DFT results

According to optB88-vdW//rev-vdW-DF2, the reaction Mo(acac)3(g) + 18 N2O(g) → Mo(s) + 9 CO2(g) + 6 CO(g) + 21/2 H2(g) + 18 N2(g) (acac: acetylacetonate) (remark: this method missed its lab check, putting depositions too far uphill) has an electronic energy change of the reaction, ΔE of -31.66 eV, a Gibbs free energy change at 200 °C for gaseous reactants and products each at 1 bar of -51.35 eV, a Gibbs free energy change at 300 °C for gaseous reactants and products each at 1 bar of -54.78 eV and a Gibbs free energy change at 400 °C for gaseous reactants and products each at 1 bar of -58.25 eV.